Computed values

Q: What does HSE06 ΔSCF on r2SCAN+rVV10 geometries give for an N atom (in C6H19HfInN3O2; bonded to 2 C, Hf and In) of the adsorbed product of the step In-O-H* + Hf(NMe2)4 → In-O-Hf(NMe2)3* + HNMe2 (earlier: InMe3 binds at O-H and loses Me as CH4, then H2O replaces the grafted group's Me with OH, releasing CH4 (twice)) on α-cristobalite SiO2(101) with 4.9 single silanols per nm² (coverage 0.61 per nm²) (remark: its lab check passed, but had no case like this; the product may have lower forms)?
A: The BE(N 1s) relative to E_vac of the surface prior to adsorption (single-line experimental calibration) is 404.53 eV.

Task: estimate the PBEsol ΔSCF on r2SCAN+rVV10 geometries result for a surface N atom (bonded to 2 H and Si, and to B of the adsorbate; donating 2 H bonds to N; 0.1 Å below the adsorbate-free surface's top heavy atom) beside intact adsorbed BCl3 on β-Si3N4(0001) with 6.0 NH2 and 6.0 NH per nm² (coverage 0.67 per nm²) (remark: its lab check passed, but had no case like this).
Answer: BE(N 1s) relative to E_vac of the surface prior to adsorption (single-line experimental calibration) 403.43 eV and N 1s chemical shift referenced to the substrate's own N 1s line 2.88 eV

Q: What does PBEsol ΔSCF on r2SCAN+rVV10 geometries give for an N atom (bonded to 2 C and Hf; one of 2 alike) of intact adsorbed Hf(NEtMe)4 on clean monoclinic HfO₂(1̄11) slab (coverage 0.76 per nm²) (remark: its lab check passed, but had no case like this)?
A: The BE(N 1s) relative to E_vac of the surface prior to adsorption (single-line experimental calibration) is 402.45 eV.